First-principles data

formula  symmetry  system  functional  remark  result
Hf₄TaSe₁₀  C2/m  -  optB86b-vdW  -  density of electronic states g(E) within roughly 0.4 eV on either side of the Fermi level 0.282 states/eV per atom
Cu2ZrSe3  P21/m  -  LDA  doubtful: it includes the strain energy of another functional's geometry  ΔH_f -0.7 eV/atom
AgZn₂GaS₄  I4̄2m  -  HLE16  -  CBM effective mass 0.29 m₀
TiNbWAl₅  P4/mmm  Ta substituting for W (TaW), 1 out of 4  r2SCAN+rVV10  -  ΔE_sub -1.0 eV
NbMoRuC(112̄0)  P6̄m2  film 4.5 angstroms in thickness  r2SCAN+D3(BJ)-ATM  -  theoretical E_g 0.0 eV
ZnIn2Se4  P-42m  -  vdW-DF  -  elastic stiffness constant C33 45.24 GPa; elastic stiffness constant C44 23.67 GPa; polycrystalline Poisson's ratio ν (Hill average) 0.275; longitudinal sound speed in the polycrystalline material 3.374 km/s; S-wave velocity of the polycrystalline material 1.881 km/s; elastic Debye temperature θ_D 200.2 K
Pd₅Ge  C2/m  -  HSE06  doubtful: it includes the strain energy of another functional's geometry  ΔH_f -0.5 eV/atom
Ca2HfPt4Ga3  P-4m2  neutral Pt vacancy (site 1 of 3), 30-atom cell, from the pure elements  HSE06  doubtful: it includes the strain energy of another functional's geometry  E_form 2.2 eV
TiCo₂Al₂  I4/mmm  -  PBEsol  -  density of electronic states g(E) within roughly 0.4 eV on either side of the Fermi level 0.936 states/eV per atom; spin polarization near the Fermi level -28.98 %; maximum local spin moment 1.315 μ_B
HfZrSe2Te2  P3m1  neutral Zr vacancy (site 1 of 2), 48-atom cell, from the pure elements  SevenNet-0 (machine-learned potential)  doubtful: it includes the strain energy of another functional's geometry  E_form 3.7 eV
Sc₄AsTe₃  Cmmm  P substituting for As (PAs), 1 out of 4  r2SCAN  -  a 8.255 angstrom; unit-cell parameter b 11.59 angstrom; unit-cell edge length c 4.049 angstrom; average of the 6 shortest interatomic distances from the doping site 2.592 angstrom; change in cell volume per atom -0.468 %
Bi2Si3O9  P63/m  Ir substituting for Si, 1 in 6  r2SCAN  -  theoretical widest gap in the density of states around E_F 1.085 eV; theoretical ε(lowest unoccupied) − ε(highest occupied) 1.085 eV
Fe2Co5RuGa8  I4/mmm  -  BEEF-vdW  -  theoretical E_g 0.0 eV
GaGeSb  P3̄m1  neutral Sb monovacancy (VSb), supercell size: 24 atoms, reference: pure elements  r2SCAN  doubtful: it includes the strain energy of another functional's geometry  E_form 2.5 eV
AuSn₂Bi  R3m  -  MVS  -  density of electronic states g(E) within roughly 0.2 eV on either side of the Fermi level 0.513 states/eV per atom; average Fermi velocity 9.079 10⁵ m/s
Ta₄VMoC₄  P1̄  W substituting for Ta (W_Ta) (site 2 of 2), 1 out of 12  r2SCAN+SOC  doubtful: the cells may differ in a second way, such as a distortion that only some of them made, so their differences needn't come from the stated change  density of electronic states g(E) within roughly 0.4 eV on either side of the Fermi level 0.522 states/eV per atom